Simulation summary

Crystal & Symmetry & Method & Remark & Total magnetic moment per atom [μB per atom] \\
\hline
DyGa3 & Pm-3m & BEEF-vdW & 4f moments left out & 0.00 \\